DFT results

crystal	system	functional	remark	result
Zn substituting for Hf near the a-HfO<sub>2</sub>/a-InGaZn<sub>4</sub>O<sub>7</sub> interface	site in the amorphous HfO<sub>2</sub> film, 1.0 Å off interface 1, CN = 5 (O)	r2SCAN	one site in one model; a metastable level in HSE06; the glass itself may hold the carrier; involves a charge at which the stack's own anions bond to each other; the same calculation in HSE06 missed its lab check	thermodynamic transition level ε(+2/+1) relative to the valence band maximum of amorphous InGaZn<sub>4</sub>O<sub>7</sub> 0.33 eV; thermodynamic transition level ε(+1/0) relative to the valence band maximum of amorphous InGaZn<sub>4</sub>O<sub>7</sub> 0.43 eV; thermodynamic transition level ε(0/-1) relative to the valence band maximum of amorphous InGaZn<sub>4</sub>O<sub>7</sub> 0.73 eV
O-site C with added H close to the a-Al<sub>2</sub>O<sub>3</sub>/a-InGaZn<sub>4</sub>O<sub>7</sub> interface	z = 6.6 Å into amorphous InGaZn<sub>4</sub>O<sub>7</sub>, with z = 0 at interface 1	TASK	one site in one model; a metastable level in HSE06; the passivant doesn't stay bonded at the defect; includes a wider rearrangement of the stack; the same calculation in HSE06 missed its lab check	thermodynamic transition level ε(+1/0) relative to the valence band maximum of amorphous InGaZn<sub>4</sub>O<sub>7</sub> 1.19 eV